Simulation summary

r2SCAN meta-GGA gives NbMo3Co4Si4 (P1) a shear modulus of 167 GPa and a Young's modulus of 414 GPa.